Relaxed structures from a DFT study of interstitial O near the interface of amorphous Al2O3 on amorphous InGa3Zn2O8

They can include metastable forms and reference structures, such as a clean host or a free molecule. Learned potentials proposed many of the starting structures, and made any amorphous part.

A periodic cell (Al52Ga30In10O159Zn20, charge +1, net moment 1 μB), relaxed in r2SCAN:
271
Lattice="11 0 0 0 11 0 0 0 25.3497" pbc="T T T"
O 7.866 9.361 0.215
Ga 8.326 3.905 0.29
O 0.298 9.907 0.291
In 2.526 3.879 0.42
Zn 7.548 0.304 0.648
Zn 3.634 0.654 0.703
O 5.583 7.17 0.657
Ga 9.589 9.087 0.932
Ga 5.535 5.218 0.952
Ga 3.44 7.325 1.019
O 8.956 5.471 1.115
O 5.831 3.182 1.194
O 3.681 5.448 1.155
O 1.521 7.724 1.217
In 10.998 6.186 1.272
O 8.99 2.815 1.629
O 3.026 2.28 1.671
Zn 10.935 2.87 1.714
O 3.309 10.066 1.718
O 0.382 0.993 1.782
Zn 1.453 9.703 1.918
O 6.274 0.338 2.138
O 8.994 10.552 2.116
O 0.794 4.461 2.329
O 9.863 7.783 2.324
Ga 6.038 2.072 2.612
O 6.009 5.498 2.782
Zn 8.301 6.374 2.756
O 3.948 7.793 2.783
O 7.255 7.985 3.047
Ga 10.285 0.372 3.162
Zn 8.71 3.598 3.336
Ga 5.634 7.268 3.346
Ga 2.829 1.996 3.45
Ga 3.863 9.843 3.445
In 7.292 10.002 3.427
O 0.377 9.826 3.6
O 4.653 2.515 3.863
Zn 4.776 4.551 3.889
O 0.95 6.711 3.874
O 7.26 2.392 3.965
Ga 10.711 8.067 3.951
O 2.861 0.323 4.106
Ga 1.28 4.803 4.08
O 9.988 1.858 4.277
O 8.71 5.211 4.288
Zn 2.796 7.131 4.326
O 5.437 9.772 4.382
O 1.764 2.938 4.568
O 3.119 5.208 4.67
O 8.649 10.661 4.91
O 2.978 8.904 5.027
Zn 1.619 10.329 5.128
Ga 8.3 1.487 5.248
O 5.202 7.219 5.167
Ga 5.495 2.421 5.568
O 5.89 4.242 5.602
O 10.013 7.977 5.612
O 0.523 4.683 5.818
Zn 10.688 2.904 5.863
Ga 4.659 8.858 5.967
O 6.665 1.152 6.208
In 7.784 4.986 6.191
Zn 4.78 5.844 6.383
O 8.753 2.862 6.503
In 2.441 3.822 6.524
Zn 10.744 6.316 6.555
O 4.054 2.41 6.743
In 9.069 9.52 6.663
O 0.559 10.272 6.678
O 4.531 10.451 6.989
O 7.035 9.123 7.176
O 0.944 2.433 7.413
O 9.161 5.781 7.447
O 1.324 7.031 7.457
Ga 6.303 10.784 7.474
O 6.292 5.987 7.634
Zn 1.493 0.568 7.741
O 3.635 5.064 7.726
O 4.19 8.032 7.747
Ga 0.846 8.726 7.754
O 8.786 0.196 8.049
O 10.092 8.816 8.427
Ga 4.43 1.885 8.462
In 7.988 2.177 8.472
Ga 3.827 9.769 8.647
Zn 2.884 6.693 8.666
O 6.094 1.133 8.788
In 6.137 7.8 8.75
O 3.106 0.724 8.889
Ga 5.412 4.803 8.909
O 2.007 9.491 8.915
O 7.101 3.978 9.068
Ga 0.351 2.708 9.181
Zn 8.801 5.04 9.153
O 9.633 3.203 9.47
O 5.452 9.689 9.592
O 0.225 0.845 9.668
O 4.475 3.275 9.666
Ga 9.57 10.9 9.741
O 1.603 3.931 9.772
O 4.804 6.285 9.917
Ga 9.462 7.874 9.856
O 7.722 7.368 10.002
O 9.992 6.187 10.34
Zn 1.876 0.029 10.359
O 8.229 1.01 10.51
O 2.101 6.915 10.596
Zn 6.287 0.158 10.689
Ga 3.044 3.31 10.807
O 9.799 9.429 10.93
In 0.732 5.398 11.097
O 2.963 9.82 11.34
O 2.407 1.734 11.526
Zn 7.874 6.136 11.539
In 9.113 2.548 11.633
Ga 4.376 6.286 11.709
O 10.959 3.529 11.93
Ga 2.177 8.29 11.86
O 3.462 4.632 12.039
O 5.292 1 12.234
O 8.173 4.356 12.151
O 7.239 9.971 12.178
O 6.075 6.462 12.406
Zn 3.623 0.16 12.564
O 10.264 1.112 12.834
Ga 1.049 1.555 12.818
Ga 9.751 9.048 12.76
O 3.521 7.469 12.917
O 0.598 8.342 12.942
O 8.579 7.596 12.972
O 6.294 9.467 12.958
O 0.617 5.647 13.218
O 1.919 0.074 13.537
Ga 6.816 7.688 13.537
Ga 6.152 1.836 13.581
Al 0.03 4.067 13.633
O 7.999 2.085 13.697
O 5.969 3.656 13.783
Zn 4.11 4.166 13.759
Al 7.789 4.09 13.854
O 1.25 2.871 14.061
Al 0.672 7.066 14.195
O 9.58 10.019 14.325
Ga 9.397 0.967 14.573
O 9.532 4.121 14.566
Al 3.699 7.505 14.748
O 7.452 5.655 14.812
O 4.186 5.733 15.011
O 5.767 7.643 15.09
O 3.323 9.284 15.084
O 2.057 6.809 15.206
Al 1.979 10.497 15.176
O 5.468 1.457 15.309
O 10.335 7.326 15.274
O 3.236 3.487 15.508
Al 5.818 5.829 15.706
Al 8.803 6.524 15.705
Al 1.427 2.535 15.837
Al 9.921 9.036 15.803
O 10.515 1.943 15.889
Al 2.493 5.168 15.864
O 8.133 0.409 16.016
O 2.275 0.992 16.051
O 0.804 4.313 16.094
O 8.285 8.244 16.085
O 0.595 9.726 16.051
Al 6.382 0.369 16.34
Al 4.711 2.834 16.256
Al 9.932 3.694 16.356
O 5.704 9.809 16.524
O 5.801 4.198 16.575
Al 4.035 9.324 16.726
O 8.216 3.025 16.818
Al 6.63 8.263 16.76
O 9.071 5.287 16.941
O 4.094 7.625 17.021
O 6.73 6.419 17.2
Al 7.391 4.502 17.347
Al 8.291 1.44 17.486
O 2.664 5.329 17.606
O 2.889 10.206 17.604
O 4.285 1.999 17.707
O 1.596 2.577 17.814
Al 1.119 9.642 17.799
Al 2.703 1.033 17.942
O 6.628 1.017 17.983
O 10.369 3.51 18.233
Al 2.917 6.988 18.168
O 1.469 7.979 18.241
Al 1.244 4.381 18.281
O 10.291 9.158 18.253
O 6.908 8.542 18.503
O 0.975 0.245 18.625
O 9.489 0.915 18.607
Al 0.045 1.877 18.618
O 0.203 5.782 18.612
Al 9.556 5.099 18.971
Al 7.319 6.829 18.966
Al 10.816 7.479 19.011
O 7.598 4.782 19.082
O 9.057 6.889 19.143
Al 5.229 1.579 19.19
Al 9.563 10.311 19.413
O 4.678 9.249 19.639
O 3.462 0.908 19.683
O 3.505 6.765 19.799
Al 6.411 9.724 19.774
O 1.939 4.251 20.057
O 6.021 6.409 20.114
O 6.074 2.859 20.181
O 0.559 1.912 20.32
O 8.084 10.124 20.262
O 5.87 0.397 20.421
Al 1.065 0.166 20.523
Al 6.223 4.651 20.535
Al 4.884 7.736 20.64
O 2.124 9.711 20.602
Al 3.785 10.418 20.641
O 9.883 4.73 20.688
O 0.242 7.491 20.741
Al 2.998 5.456 20.833
O 10.514 10.379 20.861
Al 1.418 3.05 21.266
O 4.446 4.572 21.37
O 6.382 8.695 21.363
Al 6.713 1.679 21.522
Al 0.133 5.814 21.572
Al 1.782 8.143 21.575
O 3.658 8.206 21.912
Al 7.755 9.626 21.948
O 8.381 2.364 21.953
O 7.281 4.875 22.029
O 1.888 6.238 21.958
Al 8.954 4.216 22.109
O 1.133 0.403 22.316
O 2.787 2.458 22.271
O 0.507 3.983 22.415
O 4.02 10.938 22.427
O 7.079 0.116 22.735
Al 4.248 3.376 22.657
Al 10.732 10.218 22.658
O 5.726 2.429 22.835
O 9.201 9.072 22.792
O 9.864 5.961 22.851
Al 2.608 0.833 23.058
O 0.903 8.834 23.076
O 5.097 6.398 23.316
Al 6.661 5.765 23.432
Al 4.27 7.886 23.506
Al 5.453 10.803 23.499
Al 8.799 1.756 23.579
Al 9.344 7.457 23.579
O 10.086 0.565 23.932
O 9.342 3.593 23.944
O 7.649 7.13 24.001
Al 0.112 3.993 24.091
O 5.49 9.118 24.063
O 4.138 3.493 24.422
O 2.2 0.565 24.717
O 2.962 8.005 24.66
Al 5.771 2.571 24.753
O 6.715 4.598 24.818
Al 1.137 8.391 24.814
O 5.181 0.842 24.893
O 7.588 1.931 24.87
O 0.98 5.195 25.01
O 10.351 7.703 25.014
O 0.613 2.627 25.11
Al 6.654 8.195 25.054
Al 0.499 0.767 25.269

A periodic cell (Al52Ga30In10O159Zn20, charge +1, net moment 1 μB), relaxed in r2SCAN:
271
Lattice="11 0 0 0 11 0 0 0 25.3497" pbc="T T T"
O 7.867 9.381 0.201
Ga 8.332 3.924 0.295
O 0.289 9.918 0.279
In 2.51 3.903 0.443
Zn 7.572 0.33 0.665
Zn 3.608 0.675 0.703
O 5.57 7.22 0.66
Ga 5.525 5.247 0.948
Ga 9.586 9.096 0.933
Ga 3.438 7.358 1.017
O 3.676 5.48 1.144
O 8.965 5.483 1.129
O 5.797 3.197 1.199
O 1.521 7.741 1.203
In 0.004 6.199 1.275
O 8.987 2.826 1.629
O 3 2.289 1.677
Zn 10.931 2.872 1.727
O 3.296 10.078 1.711
O 0.367 0.992 1.786
Zn 1.436 9.723 1.92
O 6.276 0.344 2.137
O 8.988 10.562 2.111
O 0.815 4.462 2.312
O 9.863 7.797 2.326
Ga 6.034 2.079 2.603
O 6.005 5.524 2.772
Zn 8.3 6.39 2.765
O 3.939 7.811 2.784
O 7.254 8 3.044
Ga 10.274 0.37 3.179
Zn 8.707 3.625 3.333
Ga 5.629 7.293 3.352
Ga 3.845 9.844 3.442
In 7.284 10.015 3.438
Ga 2.823 1.996 3.457
O 0.37 9.827 3.608
O 4.647 2.519 3.849
O 7.267 2.411 3.939
Zn 4.779 4.556 3.874
O 0.94 6.709 3.85
Ga 10.703 8.066 3.964
O 2.844 0.32 4.108
Ga 1.281 4.802 4.075
O 9.991 1.876 4.274
O 8.707 5.229 4.297
Zn 2.785 7.13 4.312
O 5.423 9.755 4.37
O 1.756 2.94 4.569
O 3.117 5.212 4.644
O 8.678 10.669 4.892
O 2.958 8.9 5.031
Zn 1.606 10.33 5.149
Ga 8.298 1.499 5.226
O 5.19 7.219 5.167
Ga 5.492 2.423 5.55
O 5.899 4.239 5.585
O 10.018 7.97 5.633
O 0.52 4.688 5.814
Zn 10.677 2.909 5.881
Ga 4.635 8.852 5.966
O 6.652 1.119 6.125
In 7.788 4.993 6.207
Zn 4.778 5.822 6.362
O 8.736 2.862 6.495
In 2.421 3.809 6.53
Zn 10.743 6.306 6.592
O 4.044 2.408 6.71
In 9.104 9.548 6.671
O 0.523 10.254 6.685
O 4.539 10.445 6.978
O 7.069 9.129 7.175
O 0.93 2.423 7.427
Ga 6.317 10.787 7.426
O 9.176 5.736 7.48
O 1.307 7.028 7.516
O 6.29 5.985 7.614
O 3.624 5.059 7.696
Zn 1.441 0.54 7.802
O 4.193 8.044 7.757
Ga 0.827 8.724 7.794
O 8.787 0.227 8.05
Ga 4.422 1.899 8.427
In 8.008 2.205 8.472
O 10.076 8.86 8.489
Ga 3.835 9.78 8.647
O 6.106 1.169 8.706
Zn 2.907 6.678 8.661
In 6.15 7.8 8.738
O 3.129 0.719 8.876
Ga 5.426 4.805 8.906
O 2.003 9.523 8.908
O 7.112 3.993 9.084
Ga 0.355 2.706 9.21
Zn 8.796 5.084 9.231
O 9.63 3.19 9.505
O 4.471 3.284 9.63
O 5.486 9.709 9.578
O 0.23 0.825 9.662
Ga 9.566 10.889 9.743
O 1.604 3.95 9.758
O 4.79 6.282 9.882
Ga 9.452 7.881 9.913
O 7.731 7.28 9.975
O 10.068 6.223 10.342
Zn 1.951 0.077 10.405
Zn 6.238 0.256 10.577
O 8.196 0.966 10.552
O 2.209 6.871 10.673
Ga 3.051 3.301 10.789
O 9.732 9.445 10.982
In 0.756 5.382 11.132
O 2.999 9.763 11.305
O 2.353 1.752 11.46
In 9.133 2.535 11.648
Zn 7.74 6.18 11.636
Ga 4.234 6.315 11.658
O 10.953 3.536 11.942
Ga 2.15 8.297 11.901
O 5.239 1.119 12.016
O 3.44 4.616 12.035
O 8.212 4.405 12.146
O 5.945 6.6 12.36
Zn 3.883 10.846 12.633
O 10.332 1.078 12.838
Ga 1.134 1.5 12.83
Ga 9.745 9.073 12.819
O 8.339 7.841 12.914
O 3.466 7.48 12.976
O 0.563 8.306 12.959
O 5.735 9.707 13.144
O 0.641 5.613 13.262
Ga 6.195 1.777 13.416
Ga 6.544 8.009 13.366
O 2.052 0.031 13.501
O 8.05 2.1 13.652
O 5.997 3.614 13.69
Al 0.044 4.026 13.653
Zn 4.151 4.126 13.732
Al 7.81 4.053 13.833
O 6.773 10.574 13.76
O 1.264 2.827 14.073
Al 0.691 7.033 14.235
O 9.678 10.018 14.393
Ga 9.461 0.957 14.572
O 9.55 4.041 14.597
O 7.484 5.585 14.792
Al 3.707 7.481 14.797
O 4.193 5.698 15.003
O 5.768 7.607 15.048
O 3.33 9.275 15.094
Al 1.995 10.475 15.145
O 5.484 1.433 15.197
O 2.066 6.784 15.263
O 10.316 7.281 15.269
Al 6.487 0.018 15.494
O 3.271 3.434 15.5
Al 5.863 5.783 15.618
Al 8.77 6.488 15.707
Al 1.46 2.506 15.847
O 10.548 1.899 15.914
Al 2.54 5.117 15.86
Al 9.949 8.997 15.871
O 8.135 0.381 15.974
O 2.3 0.947 16.057
O 0.845 4.273 16.13
O 8.293 8.22 16.082
O 0.657 9.672 16.051
Al 4.768 2.751 16.203
Al 9.888 3.593 16.386
O 5.733 9.795 16.44
O 5.822 4.155 16.511
Al 6.614 8.224 16.684
Al 4.066 9.356 16.706
O 9.033 5.203 16.936
O 8.152 2.896 16.959
O 4.11 7.65 17.005
O 6.72 6.401 17.16
Al 7.362 4.435 17.357
Al 8.091 1.253 17.52
O 2.694 5.305 17.605
O 4.362 1.987 17.704
O 2.957 10.197 17.671
O 1.61 2.532 17.816
Al 1.172 9.632 17.789
Al 2.748 1.032 17.938
Al 2.929 6.973 18.119
O 10.372 3.475 18.229
Al 1.233 4.351 18.218
O 1.488 7.968 18.241
O 10.284 9.128 18.189
O 6.61 0.625 18.273
O 6.9 8.579 18.412
O 0.971 0.209 18.62
O 9.431 0.827 18.576
Al 0.005 1.818 18.58
O 0.199 5.764 18.563
Al 9.549 5.091 18.929
Al 7.326 6.875 18.895
Al 10.829 7.458 18.964
O 7.553 4.822 19.08
O 9.063 6.893 19.079
Al 5.216 1.6 19.236
Al 6.457 10.104 19.329
Al 9.531 10.235 19.4
O 3.475 0.941 19.691
O 3.547 6.78 19.753
O 4.86 9.33 19.75
O 1.926 4.255 20.03
O 6.09 6.521 20.144
O 6.091 2.901 20.172
O 0.538 1.893 20.292
O 8.002 9.974 20.253
Al 1.058 0.149 20.504
Al 6.25 4.702 20.525
O 5.811 0.462 20.576
Al 4.873 7.765 20.605
O 2.186 9.735 20.609
O 9.867 4.755 20.657
O 0.245 7.507 20.7
Al 3.858 10.49 20.686
Al 2.996 5.464 20.778
O 10.492 10.352 20.841
Al 1.389 3.052 21.229
O 4.454 4.609 21.344
Al 0.127 5.832 21.533
Al 6.696 1.753 21.55
Al 1.786 8.159 21.553
O 6.4 8.466 21.777
O 1.888 6.247 21.909
O 3.677 8.177 21.899
O 8.375 2.391 21.963
O 7.285 4.902 22.032
Al 7.739 9.665 21.973
Al 8.97 4.249 22.105
O 1.113 0.404 22.299
O 2.769 2.485 22.253
O 0.472 3.982 22.39
O 3.993 10.95 22.479
Al 4.224 3.424 22.659
Al 10.721 10.223 22.654
O 7.085 0.136 22.768
O 9.864 5.987 22.818
O 9.192 9.089 22.793
O 5.708 2.48 22.855
Al 2.575 0.864 23.058
O 0.898 8.835 23.057
Al 6.663 5.767 23.448
O 5.071 6.344 23.397
Al 4.266 7.85 23.5
Al 5.447 10.84 23.514
Al 8.794 1.783 23.589
Al 9.342 7.468 23.577
O 10.076 0.582 23.927
O 9.338 3.623 23.947
O 7.666 7.107 24.046
O 5.526 9.104 23.982
Al 0.115 4 24.081
O 4.104 3.504 24.427
O 2.176 0.586 24.714
O 2.969 8.043 24.651
Al 5.751 2.597 24.769
O 6.712 4.605 24.837
Al 1.134 8.408 24.805
O 5.174 0.856 24.911
O 7.579 1.953 24.876
O 0.975 5.21 24.994
O 10.352 7.712 25.008
O 0.594 2.639 25.113
Al 6.672 8.201 25.055
Al 0.48 0.782 25.274

A periodic cell (Al52Ga30In10O159Zn20, charge -1, net moment 1 μB), relaxed in r2SCAN:
271
Lattice="11 0 0 0 11 0 0 0 25.3497" pbc="T T T"
Ga 8.358 3.905 0.226
O 7.855 9.367 0.215
O 0.269 9.894 0.271
In 2.503 3.896 0.446
Zn 7.561 0.321 0.717
Zn 3.592 0.661 0.678
O 5.604 7.195 0.745
Ga 9.574 9.076 0.919
Ga 5.533 5.236 0.969
Ga 3.423 7.341 1.005
O 5.781 3.19 1.21
O 3.675 5.468 1.153
O 8.941 5.456 1.169
In 10.978 6.175 1.242
O 1.5 7.72 1.185
O 8.985 2.815 1.595
O 2.988 2.273 1.674
Zn 10.928 2.839 1.704
O 3.294 10.075 1.715
O 0.348 0.957 1.764
Zn 1.435 9.714 1.885
O 8.977 10.54 2.121
O 6.274 0.347 2.191
O 0.797 4.439 2.312
O 9.866 7.782 2.314
Ga 6.056 2.098 2.624
O 6.002 5.509 2.808
Zn 8.297 6.397 2.783
O 3.912 7.8 2.791
O 7.258 7.99 3.114
Ga 10.273 0.347 3.178
Zn 8.724 3.68 3.263
Ga 5.614 7.291 3.343
Ga 3.847 9.818 3.444
Ga 2.849 1.994 3.457
In 7.286 10.009 3.486
O 0.391 9.81 3.589
O 0.973 6.689 3.841
O 4.666 2.53 3.874
O 7.318 2.467 3.913
Zn 4.808 4.565 3.944
Ga 10.734 8.043 3.937
O 2.886 0.318 4.117
Ga 1.281 4.783 4.07
O 10.031 1.867 4.265
O 8.736 5.232 4.311
Zn 2.803 7.107 4.371
O 5.416 9.701 4.383
O 1.773 2.922 4.572
O 3.118 5.18 4.68
O 8.736 10.672 4.876
O 2.953 8.895 5.059
Zn 1.612 10.342 5.119
Ga 8.327 1.515 5.189
O 5.139 7.191 5.173
Ga 5.496 2.409 5.584
O 10.048 7.959 5.6
O 5.933 4.224 5.65
O 0.538 4.677 5.816
Zn 10.728 2.881 5.87
O 6.648 1.037 5.969
Ga 4.618 8.827 6.005
In 7.853 4.948 6.231
Zn 4.855 5.842 6.45
O 8.76 2.829 6.505
In 2.48 3.848 6.524
Zn 10.783 6.319 6.598
In 9.183 9.549 6.666
O 0.574 10.281 6.677
O 4.07 2.408 6.76
O 4.578 10.414 7.018
O 7.151 9.149 7.202
O 1.012 2.436 7.419
O 1.433 7.03 7.389
Ga 6.362 10.794 7.368
O 9.243 5.693 7.499
O 6.373 6.005 7.673
Ga 0.924 8.711 7.731
Zn 1.587 0.547 7.763
O 3.676 5.069 7.756
O 4.277 8.031 7.826
O 8.964 0.243 8.015
O 10.168 8.692 8.377
Ga 4.535 1.898 8.481
In 8.071 2.189 8.522
O 6.212 1.178 8.593
Zn 2.934 6.696 8.71
Ga 3.944 9.78 8.737
In 6.267 7.809 8.816
O 2.078 9.562 8.83
O 3.23 0.727 8.916
Ga 5.503 4.821 8.973
O 7.177 3.996 9.104
Ga 0.419 2.743 9.177
Zn 8.816 5.115 9.278
O 9.707 3.221 9.52
O 0.347 0.892 9.66
O 4.558 3.29 9.678
O 5.601 9.675 9.663
Ga 9.695 10.952 9.702
O 1.65 3.948 9.837
Ga 9.606 7.877 9.921
O 4.885 6.29 9.964
O 7.862 7.353 10.081
Zn 1.974 0.063 10.356
O 10.098 6.18 10.395
O 8.315 0.994 10.502
O 2.087 6.949 10.581
Ga 3.136 3.35 10.825
O 10.067 9.493 10.835
Zn 6.651 10.721 11.003
In 0.794 5.374 11.194
O 3.045 9.787 11.256
O 2.515 1.755 11.522
In 9.148 2.566 11.658
Ga 4.476 6.403 11.768
Zn 7.917 6.281 11.859
Ga 2.163 8.319 11.863
O 3.537 4.699 12.04
O 5.424 0.84 12.093
O 10.995 3.434 12.085
O 8.144 4.367 12.144
O 7.925 9.675 12.227
O 6.112 6.964 12.378
Zn 3.715 0.119 12.51
O 10.34 0.781 12.687
Ga 1.072 1.529 12.733
Ga 9.915 9.802 12.712
O 3.496 7.511 12.927
O 0.613 8.475 12.95
O 0.602 5.679 13.258
O 2.006 0.054 13.469
Ga 6.193 1.738 13.451
O 8.505 7.26 13.546
O 5.96 3.54 13.633
Ga 6.882 8.22 13.565
O 8.076 2.017 13.655
Al 7.765 4.025 13.847
Al 0.141 4.078 13.847
Zn 4.126 4.113 13.76
O 1.305 2.736 14.036
O 6.515 9.999 13.966
Al 0.666 7.168 14.192
O 9.502 4.065 14.545
O 9.673 10.091 14.527
Ga 9.381 0.958 14.738
Al 3.746 7.531 14.759
O 7.343 5.386 14.951
O 4.158 5.707 14.968
O 5.753 7.609 15.104
O 3.403 9.33 15.088
Al 2.029 10.488 15.118
O 5.506 1.364 15.194
O 2.081 6.861 15.174
Al 8.768 6.571 15.304
O 10.421 7.324 15.385
O 3.264 3.444 15.499
Al 6.457 10.87 15.477
Al 5.769 5.819 15.707
Al 1.498 2.533 15.806
O 0.801 4.325 15.783
Al 2.488 5.19 15.798
O 10.521 1.962 15.899
O 8.042 0.408 16.034
O 2.299 0.964 16.043
Al 9.969 8.977 15.965
O 0.706 9.691 16.03
O 8.278 8.22 16.072
Al 4.766 2.732 16.201
Al 9.834 3.689 16.352
O 5.734 4.159 16.582
O 5.732 9.79 16.617
Al 6.641 8.21 16.742
Al 4.065 9.335 16.75
O 9.046 5.306 16.843
O 8.131 2.961 16.914
O 4.033 7.626 17.002
Al 7.375 4.562 17.242
O 6.63 6.411 17.235
Al 8.012 1.335 17.54
O 2.579 5.325 17.556
O 4.331 1.957 17.685
O 1.599 2.61 17.747
O 2.939 10.212 17.663
Al 1.181 9.659 17.755
Al 2.727 1.039 17.911
Al 2.879 6.979 18.142
O 10.244 9.176 18.104
O 10.395 3.54 18.166
O 1.444 7.996 18.237
O 6.584 0.686 18.352
Al 1.251 4.369 18.359
O 9.419 0.903 18.521
Al 10.989 1.862 18.515
O 6.946 8.575 18.479
O 0.962 0.258 18.563
O 0.206 5.775 18.64
Al 9.521 5.116 18.916
Al 7.322 6.861 18.927
O 7.593 4.823 19.029
Al 10.802 7.487 18.953
O 9.065 6.914 19.116
Al 5.175 1.6 19.229
Al 9.517 10.306 19.341
Al 6.445 10.097 19.363
O 3.43 0.969 19.694
O 4.798 9.378 19.655
O 3.525 6.804 19.758
O 6.039 2.939 20.138
O 1.977 4.251 20.064
O 6.042 6.468 20.107
O 0.547 1.938 20.231
O 8.022 10.141 20.232
Al 1.071 0.189 20.46
Al 6.247 4.725 20.495
O 5.754 0.495 20.635
Al 4.982 7.851 20.631
O 2.179 9.767 20.596
O 9.849 4.722 20.651
O 0.244 7.556 20.68
Al 3.858 10.503 20.68
Al 3.017 5.511 20.819
O 10.517 10.367 20.763
Al 1.384 3.049 21.247
O 4.443 4.626 21.398
Al 6.637 1.84 21.486
Al 0.09 5.87 21.492
Al 1.796 8.174 21.524
O 6.314 8.607 21.63
O 1.848 6.26 21.904
O 3.66 8.188 21.882
Al 7.679 9.59 21.885
O 8.324 2.352 21.975
O 7.268 4.887 22.023
Al 8.962 4.228 22.136
O 1.084 0.439 22.264
O 2.761 2.472 22.267
O 0.457 3.972 22.39
O 3.984 10.934 22.497
Al 10.705 10.2 22.578
Al 4.204 3.421 22.674
O 9.843 6.053 22.746
O 9.173 9.072 22.707
O 7.174 0.11 22.856
O 5.694 2.479 22.854
Al 2.555 0.84 23.049
O 0.897 8.855 23.035
Al 6.646 5.767 23.441
Al 8.511 1.364 23.462
O 5.073 6.393 23.455
Al 9.309 7.487 23.538
Al 4.278 7.912 23.483
Al 5.448 10.805 23.532
O 10.016 0.483 23.875
O 9.311 3.785 23.944
O 7.644 7.115 24.043
Al 0.08 3.962 24.072
O 5.438 9.147 24.159
O 4.091 3.498 24.438
O 2.947 8.015 24.635
O 2.142 0.552 24.702
Al 5.748 2.604 24.776
O 6.687 4.586 24.832
Al 1.119 8.392 24.775
O 5.163 0.871 24.906
O 7.574 1.919 24.872
O 0.963 5.164 24.994
O 10.332 7.7 24.978
O 0.549 2.592 25.09
Al 6.637 8.194 25.07
Al 0.432 0.748 25.235
